Calculated properties

Compound & Space group & Case & Theory & Result \\
\hline
tetragonal Cu$_2$Mg$_7$O$_9$ & I4/mmm & - & r²SCAN+U & mean atomic volume 9 Å³ per atom \\
rhombohedral BiMgAsIBr & R3m & - & HSE06+D3 & computed smallest valence-to-conduction band separation at the same k-point 1.46 eV; computed E$_g$ (with SOC) 1.09 eV; calculated density 5.82 g/cm^3; energy relative to the most stable decomposition products 103 meV atom⁻¹ \\
HoAsO4 & I41/amd & - & HSE06 & calculated density 6.51 g/cm^3; energy relative to the most stable decomposition products -296 meV atom⁻¹ \\
orthorhombic Nb$_5$Co & Cmmm & (041)-oriented surface, spin-restricted & r2SCAN & γ$_{surf}$ 2.5 J m-2 \\
monoclinic TaGeAs & C2/m & - & r2SCAN & magnetic moment 0.0 Bohr magnetons per atom \\
rocksalt ZrS & - & - & r2SCAN & calculated density 5.74 g/cm^3; E$_{coh}$ per atom 5.88 eV atom⁻¹; N(E$_F$) 0.658 per eV per atom \\
BaCaY2F10 & I4/mmm & (101) surface & r²SCAN+rVV10 & depth of the valence band maximum below the vacuum level in semilocal DFT 8.45 eV; EA (semi-local DFT) 1.15 eV \\
cubic Ti$_3$Ni$_{12}$Al & Im$\bar{3}$m & - & r2SCAN & bulk modulus B 211 GPa \\
RbNdMo2O8 & Pbcn & - & r²SCAN+rVV10 & formation enthalpy -2.6 eV atom⁻¹ \\
tetragonal ordered Ag$_2$Te$_{0.5}$Se$_{2.5}$ & I4/m & - & r2SCAN & formation enthalpy -0.1 eV atom⁻¹ \\
monoclinic Mn$_5$O$_8$ & C2/m & (31$\bar{1}$)-oriented surface & r2SCAN & γ$_{surf}$ 1.0 J m-2 \\
hexagonal Al$_3$Ir$_2$Er & P6/mmm & - & r2SCAN & shear modulus 57 GPa; E 152 GPa \\
zincospiroffite (Zn$_2$Te$_3$O$_8$) & - & - & HSEsol & magnetic moment 0.0 Bohr magnetons per atom \\
orthorhombic CdSnO$_3$ & - & - & the study of doping limits (r²SCAN, against HSE06's band edges) & depth of the n-type pinning level below the bottom of the conduction band -1.39 eV; E$_F$ − E$_V$ at the p-type doping limit 1.67 eV \\
tetragonal Hf$_2$MnIr & P4/mmm & - & r2SCAN & bulk modulus B 202 GPa \\
cubic LiMnIrSb & F$\bar{4}$3m & - & r2SCAN & calculated density 10.14 g/cm^3; energy relative to the most stable decomposition products 86 meV atom⁻¹; E$_{coh}$ per atom 4.07 eV atom⁻¹; N(E$_F$) 0.22 per eV per atom \\
trigonal Zr$_2$Te$_7$ & P$\bar{3}$1m & - & r²SCAN+rVV10 & shear modulus 18 GPa; E 45 GPa \\
tetragonal KLiBa$_2$Ge$_4$Te & P$\bar{4}$2m & - & r²SCAN+rVV10 & formation enthalpy -0.6 eV atom⁻¹ \\
tetragonal SrMg$_2$Al$_2$N$_4$ & P4/m & - & r2SCAN & high-frequency dielectric constant ε$_∞$ (r2SCAN) 4.82 \\
triclinic Sm$_3$Re$_2$O$_9$ & P$\bar{1}$ & - & derived from HSE06, and from the study of doping limits (r²SCAN, against HSE06's band edges) & width of the Fermi-level window between the doping limits 1.49 eV \\
monoclinic Y$_2$Zr$_2$N$_3$ & C2/m & - & r2SCAN & computed band gap E$_g$ 0.0 eV \\
MoGe2 & Pnma & interstitial H & r2SCAN & H binding energy (one added atom) -0.72 eV; relaxation volume of one H interstitial 3.3 Å3; change in total cell magnetisation on addition of one hydrogen atom 0.00 μ_B \\
KSrCaNF2 & P21/m & - & HSE06 & computed band gap E$_g$ 2.5 eV \\
orthorhombic LiGeO$_2$F & Pnma & - & r²SCAN+rVV10 & mean atomic volume 9 Å³ per atom \\